Relaxed structures from a DFT study of these cases:
- a 2-atom Ir cluster on bare monoclinic WO3(001)
- a single Ir adatom on bare monoclinic WO3(001)
- a 3-atom Ir cluster on bare monoclinic WO3(001)
- a 4-atom Ir cluster on bare monoclinic WO3(001)
- a 5-atom Ir cluster on bare monoclinic WO3(001)
- a 6-atom Ir cluster on bare monoclinic WO3(001)

They can include metastable forms and reference structures, such as a clean host or a free molecule. Learned potentials proposed many of the starting structures, and made any amorphous part.

A slab (Ir2O96W32, net moment 0.1 μB), relaxed in r2SCAN+rVV10 with the first 64 atoms held:
130
Lattice="10.4162 0 0 -0.0416 10.4161 0 0 0 34.3" pbc="T T F"
O 4.424 1.112 2
O 9.318 1.441 2.007
O 9.612 6.32 2
O 4.089 6.649 2.007
W 4.149 1.048 3.661
W 9.276 1.123 3.662
O 8.126 4.812 3.746
O 2.88 4.854 3.699
W 4.048 6.331 3.662
W 9.336 6.256 3.661
O 2.897 10.02 3.746
O 8.067 10.062 3.699
O 2.665 2.281 3.782
O 5.56 5.126 3.781
O 7.852 7.489 3.782
O 0.332 10.335 3.781
O 7.857 2.3 4.171
O 0.109 2.528 4.24
O 5.28 2.56 4.194
O 0.368 5.108 4.168
O 2.628 7.508 4.171
O 5.297 7.736 4.24
O 0.051 7.768 4.194
O 5.555 10.316 4.168
W 1.564 3.659 4.407
W 6.673 3.763 4.408
W 6.751 8.867 4.407
W 1.444 8.971 4.408
O 9.296 0.739 5.964
O 3.805 1.02 5.976
O 4.067 5.947 5.964
O 8.992 6.228 5.976
O 1.916 3.687 6.095
O 6.723 4.072 6.104
O 7.103 8.895 6.095
O 1.494 9.28 6.104
W 4.214 0.994 7.665
W 9.344 1.102 7.664
O 0.459 2.131 7.727
O 5.624 2.179 7.666
O 8.207 2.538 7.728
O 0.05 4.708 7.725
W 9.402 6.202 7.665
W 4.115 6.31 7.664
O 5.646 7.339 7.727
O 0.395 7.387 7.666
O 2.978 7.746 7.728
O 5.237 9.916 7.725
O 3.039 2.491 8.233
O 5.211 4.751 8.222
O 2.626 5.152 8.223
O 8.226 7.699 8.233
O -0.018 9.959 8.222
O 7.813 10.36 8.223
W 1.601 3.622 8.293
W 6.707 3.694 8.293
O 7.883 5.107 8.284
W 6.788 8.83 8.293
W 1.478 8.902 8.293
O 2.654 10.315 8.284
O 4.554 1.029 9.857
O 9.432 1.367 9.868
O 9.741 6.237 9.857
O 4.203 6.575 9.868
O 6.732 3.239 9.973
O 1.197 3.597 9.988
O 1.508 8.458 9.982
O 6.396 8.809 9.993
W 9.472 0.906 11.543
W 4.128 0.995 11.545
W 9.31 6.178 11.543
O 8.266 9.911 11.539
O 2.714 2.139 11.582
O 8.325 4.645 11.569
O 3.07 4.725 11.57
O 5.763 5.095 11.607
W 4.253 6.112 11.561
O 7.904 7.335 11.602
O 3.096 9.879 11.607
O 0.533 10.308 11.585
O 7.965 2.065 12.108
O 5.284 2.499 12.121
O 0.49 5.138 12.119
O 2.738 7.315 12.127
O 0.057 7.702 12.114
W 1.575 8.704 12.143
O 5.694 10.353 12.12
O 0.125 2.442 12.184
W 6.822 3.486 12.165
W 1.52 3.629 12.172
O 5.326 7.678 12.158
W 6.715 8.846 12.16
O 9.466 0.5 13.71
O 3.814 0.951 13.709
O 4.295 5.835 13.72
O 8.977 6.083 13.7
O 1.952 3.582 13.854
O 6.908 3.862 13.857
O 7.161 8.81 13.868
O 1.579 9.136 13.858
W 9.532 0.839 15.401
W 4.186 0.948 15.395
W 9.351 6.112 15.386
O 3.031 7.562 15.366
W 4.234 5.968 15.477
O 0.396 7.282 15.469
O 0.525 2.022 15.592
O 5.681 2.049 15.568
O 5.389 9.921 15.581
O 8.372 2.3 15.673
O 0.143 4.696 15.675
O 5.744 7.243 15.664
W 1.669 8.655 15.925
O 5.376 4.615 15.973
O 2.77 5.001 16.027
O 8.315 7.553 16.039
W 6.858 8.795 16.027
O 3.123 2.331 16.067
O 8.035 4.967 16.111
O 0.171 9.888 16.077
O 2.846 10.145 16.06
O 8.027 10.226 16.102
W 6.902 3.434 16.156
W 1.584 3.514 16.165
Ir 4.88 7.41 17.625
O 1.737 8.172 17.681
O 6.85 3.156 17.82
O 1.331 3.49 17.835
O 6.461 8.687 17.774
Ir 2.986 7.157 18.703

A slab (Ir2O96W32, net moment 2 μB), relaxed in r2SCAN+rVV10 with the first 64 atoms held:
130
Lattice="10.4162 0 0 -0.0416 10.4161 0 0 0 34.3" pbc="T T F"
O 4.424 1.112 2
O 9.318 1.441 2.007
O 9.612 6.32 2
O 4.089 6.649 2.007
W 4.149 1.048 3.661
W 9.276 1.123 3.662
O 8.126 4.812 3.746
O 2.88 4.854 3.699
W 4.048 6.331 3.662
W 9.336 6.256 3.661
O 2.897 10.02 3.746
O 8.067 10.062 3.699
O 2.665 2.281 3.782
O 5.56 5.126 3.781
O 7.852 7.489 3.782
O 0.332 10.335 3.781
O 7.857 2.3 4.171
O 0.109 2.528 4.24
O 5.28 2.56 4.194
O 0.368 5.108 4.168
O 2.628 7.508 4.171
O 5.297 7.736 4.24
O 0.051 7.768 4.194
O 5.555 10.316 4.168
W 1.564 3.659 4.407
W 6.673 3.763 4.408
W 6.751 8.867 4.407
W 1.444 8.971 4.408
O 9.296 0.739 5.964
O 3.805 1.02 5.976
O 4.067 5.947 5.964
O 8.992 6.228 5.976
O 1.916 3.687 6.095
O 6.723 4.072 6.104
O 7.103 8.895 6.095
O 1.494 9.28 6.104
W 4.214 0.994 7.665
W 9.344 1.102 7.664
O 0.459 2.131 7.727
O 5.624 2.179 7.666
O 8.207 2.538 7.728
O 0.05 4.708 7.725
W 9.402 6.202 7.665
W 4.115 6.31 7.664
O 5.646 7.339 7.727
O 0.395 7.387 7.666
O 2.978 7.746 7.728
O 5.237 9.916 7.725
O 3.039 2.491 8.233
O 5.211 4.751 8.222
O 2.626 5.152 8.223
O 8.226 7.699 8.233
O -0.018 9.959 8.222
O 7.813 10.36 8.223
W 1.601 3.622 8.293
W 6.707 3.694 8.293
O 7.883 5.107 8.284
W 6.788 8.83 8.293
W 1.478 8.902 8.293
O 2.654 10.315 8.284
O 4.554 1.029 9.857
O 9.432 1.367 9.868
O 9.741 6.237 9.857
O 4.203 6.575 9.868
O 6.743 3.257 9.979
O 1.185 3.597 9.984
O 1.514 8.464 9.977
O 6.375 8.806 9.987
W 9.471 0.901 11.544
O 3.048 4.717 11.513
W 4.226 6.112 11.544
W 9.323 6.205 11.543
O 7.884 7.319 11.538
O 8.268 9.908 11.53
W 4.139 1.005 11.575
O 2.72 2.151 11.576
O 8.337 4.653 11.581
O 5.751 5.098 11.636
O 0.534 10.301 11.608
O 3.094 9.892 11.673
O 7.969 2.072 12.086
O 5.316 2.52 12.096
W 6.846 3.506 12.14
O 0.479 5.132 12.142
O 2.726 7.299 12.097
O 0.039 7.704 12.083
W 6.708 8.82 12.133
O 5.698 10.339 12.126
O 0.135 2.439 12.192
W 1.526 3.628 12.181
O 5.3 7.659 12.164
W 1.576 8.71 12.176
O 9.46 0.538 13.713
O 3.843 1.093 13.734
O 4.128 5.751 13.668
O 8.931 6.179 13.739
O 7.214 8.695 13.807
O 1.992 3.614 13.862
O 6.995 3.886 13.859
O 1.535 9.018 13.887
O 6.023 1.828 14.967
O 5.207 9.627 14.975
W 9.576 0.833 15.413
W 4.25 5.99 15.373
W 4.18 0.822 15.462
O 0.544 2.051 15.48
W 9.141 6.155 15.454
O 0.132 4.759 15.622
O 5.588 7.177 15.621
O 2.993 7.433 15.632
O 5.342 4.556 15.799
O 0.261 7.285 15.776
W 6.796 3.207 15.883
W 6.625 8.911 15.916
O 2.778 10.093 15.938
O 7.945 10.175 15.882
O 8.435 2.247 15.953
O 7.996 4.873 16.046
O 8.082 7.544 16.038
W 1.494 3.628 16.143
O 3.063 2.281 16.242
O 2.827 4.958 16.175
W 1.598 8.56 16.156
O 0.125 9.935 16.166
Ir 4.778 2.525 17.318
Ir 5.421 0.275 17.7
O 6.585 3.217 17.723
O 6.135 8.848 17.664
O 1.152 3.501 17.793
O 1.717 8.394 17.832

A slab (Ir2O96W32, net moment 1.9 μB), relaxed in r2SCAN+rVV10 with the first 64 atoms held:
130
Lattice="10.4162 0 0 -0.0416 10.4161 0 0 0 34.3" pbc="T T F"
O 4.424 1.112 2
O 9.318 1.441 2.007
O 9.612 6.32 2
O 4.089 6.649 2.007
W 4.149 1.048 3.661
W 9.276 1.123 3.662
O 8.126 4.812 3.746
O 2.88 4.854 3.699
W 4.048 6.331 3.662
W 9.336 6.256 3.661
O 2.897 10.02 3.746
O 8.067 10.062 3.699
O 2.665 2.281 3.782
O 5.56 5.126 3.781
O 7.852 7.489 3.782
O 0.332 10.335 3.781
O 7.857 2.3 4.171
O 0.109 2.528 4.24
O 5.28 2.56 4.194
O 0.368 5.108 4.168
O 2.628 7.508 4.171
O 5.297 7.736 4.24
O 0.051 7.768 4.194
O 5.555 10.316 4.168
W 1.564 3.659 4.407
W 6.673 3.763 4.408
W 6.751 8.867 4.407
W 1.444 8.971 4.408
O 9.296 0.739 5.964
O 3.805 1.02 5.976
O 4.067 5.947 5.964
O 8.992 6.228 5.976
O 1.916 3.687 6.095
O 6.723 4.072 6.104
O 7.103 8.895 6.095
O 1.494 9.28 6.104
W 4.214 0.994 7.665
W 9.344 1.102 7.664
O 0.459 2.131 7.727
O 5.624 2.179 7.666
O 8.207 2.538 7.728
O 0.05 4.708 7.725
W 9.402 6.202 7.665
W 4.115 6.31 7.664
O 5.646 7.339 7.727
O 0.395 7.387 7.666
O 2.978 7.746 7.728
O 5.237 9.916 7.725
O 3.039 2.491 8.233
O 5.211 4.751 8.222
O 2.626 5.152 8.223
O 8.226 7.699 8.233
O -0.018 9.959 8.222
O 7.813 10.36 8.223
W 1.601 3.622 8.293
W 6.707 3.694 8.293
O 7.883 5.107 8.284
W 6.788 8.83 8.293
W 1.478 8.902 8.293
O 2.654 10.315 8.284
O 4.554 1.029 9.857
O 9.432 1.367 9.868
O 9.741 6.237 9.857
O 4.203 6.575 9.868
O 6.743 3.243 9.979
O 1.188 3.594 9.983
O 1.517 8.442 9.972
O 6.394 8.8 10
W 4.123 0.991 11.544
O 3.068 4.704 11.522
W 4.236 6.1 11.539
W 9.339 6.193 11.55
W 9.484 0.905 11.556
O 2.713 2.137 11.565
O 8.327 4.671 11.598
O 5.755 5.088 11.564
O 7.922 7.352 11.613
O 3.103 9.864 11.575
O 8.243 9.93 11.559
O 0.532 10.292 11.576
O 7.979 2.102 12.143
O 5.297 2.485 12.117
W 6.817 3.504 12.149
O 0.505 5.139 12.106
O 2.761 7.284 12.133
O 0.077 7.704 12.116
O 5.674 10.324 12.132
O 0.135 2.442 12.183
W 1.531 3.625 12.174
O 5.335 7.641 12.185
W 1.605 8.705 12.165
W 6.716 8.831 12.154
O 9.525 0.49 13.693
O 3.738 0.949 13.682
O 4.256 5.644 13.707
O 9.064 6.135 13.71
O 6.812 3.976 13.84
O 1.975 3.61 13.852
O 7.145 8.789 13.888
O 1.669 9.11 13.854
O 8.066 2.191 15.268
W 9.623 0.854 15.403
W 4.141 0.975 15.365
W 4.218 5.997 15.396
W 9.395 6.188 15.405
O 5.363 2.373 15.511
O 5.522 10.158 15.46
O 0.265 2.331 15.571
O 2.88 7.296 15.578
O 5.428 7.449 15.6
O 0.218 7.56 15.588
O 0.386 4.982 15.725
W 6.727 8.726 15.921
W 6.863 3.533 15.996
O 8.266 4.771 16.009
O 2.837 2.119 16.094
O 5.587 4.937 16.133
O 8.068 7.359 16.051
O 3.072 9.966 16.099
O 0.421 10.147 16.078
O 8.165 10.074 16.051
W 1.588 3.57 16.235
O 3.03 4.791 16.164
W 1.703 8.669 16.163
Ir 7.674 1.353 17.122
O 6.48 8.972 17.701
O 6.995 3.151 17.776
O 1.665 8.347 17.82
O 1.274 3.525 17.89
Ir 6.8 0.016 18.812

A slab (Ir2O96W32, net moment 1.9 μB), relaxed in r2SCAN+rVV10 with the first 64 atoms held:
130
Lattice="10.4162 0 0 -0.0416 10.4161 0 0 0 34.3" pbc="T T F"
O 4.424 1.112 2
O 9.318 1.441 2.007
O 9.612 6.32 2
O 4.089 6.649 2.007
W 4.149 1.048 3.661
W 9.276 1.123 3.662
O 8.126 4.812 3.746
O 2.88 4.854 3.699
W 4.048 6.331 3.662
W 9.336 6.256 3.661
O 2.897 10.02 3.746
O 8.067 10.062 3.699
O 2.665 2.281 3.782
O 5.56 5.126 3.781
O 7.852 7.489 3.782
O 0.332 10.335 3.781
O 7.857 2.3 4.171
O 0.109 2.528 4.24
O 5.28 2.56 4.194
O 0.368 5.108 4.168
O 2.628 7.508 4.171
O 5.297 7.736 4.24
O 0.051 7.768 4.194
O 5.555 10.316 4.168
W 1.564 3.659 4.407
W 6.673 3.763 4.408
W 6.751 8.867 4.407
W 1.444 8.971 4.408
O 9.296 0.739 5.964
O 3.805 1.02 5.976
O 4.067 5.947 5.964
O 8.992 6.228 5.976
O 1.916 3.687 6.095
O 6.723 4.072 6.104
O 7.103 8.895 6.095
O 1.494 9.28 6.104
W 4.214 0.994 7.665
W 9.344 1.102 7.664
O 0.459 2.131 7.727
O 5.624 2.179 7.666
O 8.207 2.538 7.728
O 0.05 4.708 7.725
W 9.402 6.202 7.665
W 4.115 6.31 7.664
O 5.646 7.339 7.727
O 0.395 7.387 7.666
O 2.978 7.746 7.728
O 5.237 9.916 7.725
O 3.039 2.491 8.233
O 5.211 4.751 8.222
O 2.626 5.152 8.223
O 8.226 7.699 8.233
O -0.018 9.959 8.222
O 7.813 10.36 8.223
W 1.601 3.622 8.293
W 6.707 3.694 8.293
O 7.883 5.107 8.284
W 6.788 8.83 8.293
W 1.478 8.902 8.293
O 2.654 10.315 8.284
O 4.554 1.029 9.857
O 9.432 1.367 9.868
O 9.741 6.237 9.857
O 4.203 6.575 9.868
O 6.735 3.27 9.989
O 1.184 3.579 9.985
O 1.508 8.467 9.979
O 6.384 8.801 9.992
W 9.459 0.912 11.544
W 4.131 0.985 11.544
O 3.055 4.711 11.507
W 9.326 6.2 11.547
O 8.253 9.927 11.521
O 2.713 2.132 11.591
O 8.313 4.67 11.629
W 4.214 6.112 11.559
O 7.906 7.35 11.595
O 3.092 9.879 11.606
O 0.519 10.316 11.622
O 5.754 5.098 11.656
O 7.95 2.092 12.093
O 5.286 2.51 12.112
O 0.498 5.137 12.099
O 2.741 7.31 12.115
O 0.059 7.711 12.098
O 5.683 10.354 12.097
O 0.107 2.446 12.198
W 6.807 3.508 12.172
W 1.516 3.617 12.164
O 5.326 7.659 12.196
W 1.578 8.724 12.176
W 6.708 8.838 12.153
O 9.371 0.517 13.746
O 3.846 0.946 13.721
O 4.149 5.723 13.676
O 9.067 6.166 13.675
O 1.961 3.587 13.843
O 7.176 8.883 13.848
O 6.886 3.798 13.929
O 1.598 9.124 13.868
O 5.68 7.328 15.284
W 9.459 0.808 15.444
W 4.156 0.956 15.419
W 4.044 6.087 15.39
W 9.412 6.165 15.366
O 0.432 2.041 15.588
O 5.626 2.118 15.637
O 0.195 4.735 15.628
O 0.44 7.327 15.617
O 3.038 7.588 15.564
O 5.357 9.951 15.68
O 8.28 2.243 15.862
W 6.9 3.487 16.014
O 5.44 4.79 15.975
O 8.118 4.94 15.983
O 8.294 7.537 15.97
W 6.778 8.745 16.01
O 3.06 2.319 16.068
O 2.773 4.984 16.067
O 2.825 10.189 16.114
W 1.536 3.489 16.164
W 1.607 8.736 16.209
O 0.127 9.934 16.166
O 7.988 10.156 16.161
Ir 5.857 6.445 17.176
O 6.328 8.358 17.725
O 1.252 3.463 17.828
O 6.741 3.525 17.833
O 1.68 8.39 17.859
Ir 6.17 4.958 18.903

A slab (Ir2O96W32, net moment 1 μB), relaxed in r2SCAN+rVV10 with the first 64 atoms held:
130
Lattice="10.4162 0 0 -0.0416 10.4161 0 0 0 34.3" pbc="T T F"
O 4.424 1.112 2
O 9.318 1.441 2.007
O 9.612 6.32 2
O 4.089 6.649 2.007
W 4.149 1.048 3.661
W 9.276 1.123 3.662
O 8.126 4.812 3.746
O 2.88 4.854 3.699
W 4.048 6.331 3.662
W 9.336 6.256 3.661
O 2.897 10.02 3.746
O 8.067 10.062 3.699
O 2.665 2.281 3.782
O 5.56 5.126 3.781
O 7.852 7.489 3.782
O 0.332 10.335 3.781
O 7.857 2.3 4.171
O 0.109 2.528 4.24
O 5.28 2.56 4.194
O 0.368 5.108 4.168
O 2.628 7.508 4.171
O 5.297 7.736 4.24
O 0.051 7.768 4.194
O 5.555 10.316 4.168
W 1.564 3.659 4.407
W 6.673 3.763 4.408
W 6.751 8.867 4.407
W 1.444 8.971 4.408
O 9.296 0.739 5.964
O 3.805 1.02 5.976
O 4.067 5.947 5.964
O 8.992 6.228 5.976
O 1.916 3.687 6.095
O 6.723 4.072 6.104
O 7.103 8.895 6.095
O 1.494 9.28 6.104
W 4.214 0.994 7.665
W 9.344 1.102 7.664
O 0.459 2.131 7.727
O 5.624 2.179 7.666
O 8.207 2.538 7.728
O 0.05 4.708 7.725
W 9.402 6.202 7.665
W 4.115 6.31 7.664
O 5.646 7.339 7.727
O 0.395 7.387 7.666
O 2.978 7.746 7.728
O 5.237 9.916 7.725
O 3.039 2.491 8.233
O 5.211 4.751 8.222
O 2.626 5.152 8.223
O 8.226 7.699 8.233
O -0.018 9.959 8.222
O 7.813 10.36 8.223
W 1.601 3.622 8.293
W 6.707 3.694 8.293
O 7.883 5.107 8.284
W 6.788 8.83 8.293
W 1.478 8.902 8.293
O 2.654 10.315 8.284
O 4.554 1.029 9.857
O 9.432 1.367 9.868
O 9.741 6.237 9.857
O 4.203 6.575 9.868
O 6.741 3.26 9.985
O 1.19 3.61 9.997
O 1.521 8.449 9.976
O 6.377 8.81 9.996
W 4.165 1.026 11.547
O 2.715 2.154 11.545
O 3.039 4.747 11.547
W 9.36 6.245 11.549
W 9.47 0.956 11.567
O 5.691 5.061 11.601
W 4.232 6.183 11.551
O 7.898 7.356 11.569
O 3.064 9.897 11.638
O 8.195 9.953 11.556
O 0.473 10.249 11.597
O 8.285 4.708 11.655
O 7.967 2.122 12.115
O 5.305 2.466 12.109
W 1.572 3.649 12.111
W 6.826 3.566 12.143
O 0.436 5.088 12.135
O 2.739 7.288 12.139
O 0.073 7.678 12.114
W 6.75 8.845 12.134
O 0.173 2.419 12.189
O 5.323 7.641 12.157
W 1.614 8.758 12.179
O 5.622 10.295 12.167
O 9.473 0.388 13.682
O 3.658 1.039 13.7
O 2.085 3.69 13.826
O 4.317 5.731 13.843
O 8.933 6.21 13.758
O 6.758 3.975 13.872
O 7.15 8.692 13.869
O 1.641 9.069 13.894
O 8.336 2.409 14.725
O 0.534 2.213 15.027
O 5.499 10.066 15.166
W 9.653 0.892 15.35
W 4.118 0.962 15.354
O 0.38 4.995 15.402
W 9.312 6.229 15.434
O 5.553 2.172 15.599
W 4.335 5.907 15.553
O 2.866 7.286 15.712
O 0.141 7.564 15.742
W 7.145 3.207 15.823
W 1.553 3.576 15.819
W 6.669 8.805 15.904
O 8.328 9.897 15.92
O 5.363 7.463 15.961
O 2.942 2.204 16.074
O 5.651 4.79 16.081
O 7.943 7.345 16.074
O 3.122 9.979 16.11
O 0.484 10.224 16.074
O 2.962 4.793 16.224
W 1.711 8.649 16.178
O 8.369 4.774 16.269
Ir 7.745 0.976 17.107
O 0.655 3.287 17.361
Ir 9.116 2.977 17.464
O 6.524 9.586 17.499
O 7.148 2.792 17.798
O 1.656 8.45 17.855

A slab (Ir2O96W32, net moment 1 μB), relaxed in r2SCAN+rVV10 with the first 64 atoms held:
130
Lattice="10.4162 0 0 -0.0416 10.4161 0 0 0 34.3" pbc="T T F"
O 4.424 1.112 2
O 9.318 1.441 2.007
O 9.612 6.32 2
O 4.089 6.649 2.007
W 4.149 1.048 3.661
W 9.276 1.123 3.662
O 8.126 4.812 3.746
O 2.88 4.854 3.699
W 4.048 6.331 3.662
W 9.336 6.256 3.661
O 2.897 10.02 3.746
O 8.067 10.062 3.699
O 2.665 2.281 3.782
O 5.56 5.126 3.781
O 7.852 7.489 3.782
O 0.332 10.335 3.781
O 7.857 2.3 4.171
O 0.109 2.528 4.24
O 5.28 2.56 4.194
O 0.368 5.108 4.168
O 2.628 7.508 4.171
O 5.297 7.736 4.24
O 0.051 7.768 4.194
O 5.555 10.316 4.168
W 1.564 3.659 4.407
W 6.673 3.763 4.408
W 6.751 8.867 4.407
W 1.444 8.971 4.408
O 9.296 0.739 5.964
O 3.805 1.02 5.976
O 4.067 5.947 5.964
O 8.992 6.228 5.976
O 1.916 3.687 6.095
O 6.723 4.072 6.104
O 7.103 8.895 6.095
O 1.494 9.28 6.104
W 4.214 0.994 7.665
W 9.344 1.102 7.664
O 0.459 2.131 7.727
O 5.624 2.179 7.666
O 8.207 2.538 7.728
O 0.05 4.708 7.725
W 9.402 6.202 7.665
W 4.115 6.31 7.664
O 5.646 7.339 7.727
O 0.395 7.387 7.666
O 2.978 7.746 7.728
O 5.237 9.916 7.725
O 3.039 2.491 8.233
O 5.211 4.751 8.222
O 2.626 5.152 8.223
O 8.226 7.699 8.233
O -0.018 9.959 8.222
O 7.813 10.36 8.223
W 1.601 3.622 8.293
W 6.707 3.694 8.293
O 7.883 5.107 8.284
W 6.788 8.83 8.293
W 1.478 8.902 8.293
O 2.654 10.315 8.284
O 4.554 1.029 9.857
O 9.432 1.367 9.868
O 9.741 6.237 9.857
O 4.203 6.575 9.868
O 6.751 3.249 9.982
O 1.196 3.596 9.986
O 1.523 8.449 9.974
O 6.403 8.8 10.004
W 4.165 1.017 11.549
W 4.236 6.155 11.549
W 9.484 0.96 11.562
O 2.719 2.145 11.578
O 3.043 4.733 11.567
O 8.304 4.696 11.636
O 5.708 5.053 11.58
W 9.382 6.22 11.555
O 7.921 7.353 11.635
O 3.075 9.894 11.612
O 8.218 9.949 11.595
O 0.485 10.26 11.596
O 5.316 2.467 12.118
O 0.461 5.098 12.125
O 2.756 7.296 12.138
O 0.091 7.685 12.105
W 6.758 8.839 12.15
O 5.633 10.288 12.142
O 7.978 2.108 12.152
O 0.149 2.424 12.176
W 1.576 3.629 12.179
W 6.838 3.552 12.151
O 5.349 7.623 12.186
W 1.621 8.752 12.172
O 9.527 0.481 13.718
O 3.71 0.974 13.703
O 4.25 5.657 13.739
O 9.059 6.167 13.748
O 1.967 3.593 13.876
O 6.803 3.989 13.861
O 7.147 8.797 13.91
O 1.648 9.098 13.881
O 8.047 2.18 15.258
W 9.602 0.848 15.417
W 4.135 0.991 15.372
W 4.21 6.001 15.423
W 9.383 6.194 15.436
O 5.528 10.198 15.426
O 5.327 2.415 15.511
O 0.227 2.34 15.607
O 2.847 7.278 15.61
O 5.385 7.49 15.625
O 0.4 4.997 15.694
O 0.192 7.568 15.67
W 6.713 8.741 15.902
W 6.854 3.535 15.976
O 8.282 4.763 16.04
O 2.805 2.105 16.12
O 5.606 4.988 16.14
O 8.029 7.366 16.063
O 3.084 9.956 16.103
O 8.155 10.105 16.103
O 0.421 10.157 16.094
W 1.573 3.568 16.22
O 3.045 4.766 16.168
W 1.7 8.686 16.177
Ir 7.635 1.413 17.134
O 6.429 9.038 17.672
O 6.909 3.185 17.776
O 1.679 8.39 17.84
O 1.248 3.559 17.875
Ir 6.641 0.091 18.784

A slab (Ir2O96W32, net moment 1.2 μB), relaxed in r2SCAN+rVV10 with the first 64 atoms held:
130
Lattice="10.4162 0 0 -0.0416 10.4161 0 0 0 34.3" pbc="T T F"
O 4.424 1.112 2
O 9.318 1.441 2.007
O 9.612 6.32 2
O 4.089 6.649 2.007
W 4.149 1.048 3.661
W 9.276 1.123 3.662
O 8.126 4.812 3.746
O 2.88 4.854 3.699
W 4.048 6.331 3.662
W 9.336 6.256 3.661
O 2.897 10.02 3.746
O 8.067 10.062 3.699
O 2.665 2.281 3.782
O 5.56 5.126 3.781
O 7.852 7.489 3.782
O 0.332 10.335 3.781
O 7.857 2.3 4.171
O 0.109 2.528 4.24
O 5.28 2.56 4.194
O 0.368 5.108 4.168
O 2.628 7.508 4.171
O 5.297 7.736 4.24
O 0.051 7.768 4.194
O 5.555 10.316 4.168
W 1.564 3.659 4.407
W 6.673 3.763 4.408
W 6.751 8.867 4.407
W 1.444 8.971 4.408
O 9.296 0.739 5.964
O 3.805 1.02 5.976
O 4.067 5.947 5.964
O 8.992 6.228 5.976
O 1.916 3.687 6.095
O 6.723 4.072 6.104
O 7.103 8.895 6.095
O 1.494 9.28 6.104
W 4.214 0.994 7.665
W 9.344 1.102 7.664
O 0.459 2.131 7.727
O 5.624 2.179 7.666
O 8.207 2.538 7.728
O 0.05 4.708 7.725
W 9.402 6.202 7.665
W 4.115 6.31 7.664
O 5.646 7.339 7.727
O 0.395 7.387 7.666
O 2.978 7.746 7.728
O 5.237 9.916 7.725
O 3.039 2.491 8.233
O 5.211 4.751 8.222
O 2.626 5.152 8.223
O 8.226 7.699 8.233
O -0.018 9.959 8.222
O 7.813 10.36 8.223
W 1.601 3.622 8.293
W 6.707 3.694 8.293
O 7.883 5.107 8.284
W 6.788 8.83 8.293
W 1.478 8.902 8.293
O 2.654 10.315 8.284
O 4.554 1.029 9.857
O 9.432 1.367 9.868
O 9.741 6.237 9.857
O 4.203 6.575 9.868
O 6.744 3.255 9.985
O 1.19 3.605 9.993
O 1.518 8.483 10.003
O 6.403 8.804 10.015
O 3.031 4.735 11.546
W 4.23 6.151 11.546
W 9.378 6.218 11.548
W 4.178 1.047 11.553
W 9.457 0.975 11.554
O 2.708 2.141 11.57
O 8.31 4.687 11.627
O 5.71 5.058 11.613
O 7.91 7.342 11.623
O 8.227 9.936 11.594
O 3.066 9.902 11.677
O 0.477 10.27 11.658
O 7.959 2.088 12.11
O 5.303 2.478 12.117
O 2.733 7.306 12.116
O 0.08 7.688 12.118
W 1.614 8.763 12.14
W 6.744 8.834 12.116
O 5.638 10.294 12.138
O 0.132 2.436 12.162
W 1.566 3.63 12.156
W 6.849 3.564 12.164
O 0.448 5.108 12.154
O 5.331 7.633 12.174
O 9.452 0.587 13.72
O 3.748 1.012 13.723
O 4.21 5.682 13.694
O 8.941 6.153 13.76
O 1.979 3.57 13.853
O 6.895 3.913 13.877
O 7.15 8.777 13.892
O 1.616 9.05 13.932
W 9.499 0.912 15.405
W 4.191 1.093 15.393
W 4.258 6.047 15.373
W 9.339 6.057 15.422
O 5.335 9.913 15.446
O 5.692 2.115 15.474
O 0.16 4.692 15.541
O 5.695 7.229 15.521
O 0.516 2.065 15.643
O 3.063 7.499 15.56
O 8.337 2.352 15.68
O 0.372 7.258 15.675
W 1.56 8.649 15.928
W 6.924 8.708 15.892
O 0.155 9.923 16.018
O 8.02 10.213 16.016
O 3.128 2.384 16.128
O 5.383 4.701 16.071
O 2.819 5.026 16.074
O 2.868 10.151 16.086
W 6.864 3.501 16.178
W 1.599 3.585 16.154
O 8.069 4.967 16.228
O 8.292 7.529 16.162
Ir 4.432 9.579 17.271
O 6.248 8.88 17.578
O 6.788 3.113 17.819
O 1.264 3.598 17.81
O 1.663 8.492 17.755
Ir 2.974 9.092 18.949
